Crystal & Space group & Case & Theory & Remark & Result \\
\hline
CaAuAgIn & F-43m & (110) surface, 4.9 Å film & SG4 & - & surface energy 0.72 J/m^2 \\
Hf$_{4}$S$_{4}$SeTe$_{3}$ & #156 & O$_{S}$ (site 2 of 4), 1 out of 12 & mBEEF & doubtful: it includes the strain energy of another functional's geometry & substitution energy -2.39 eV \\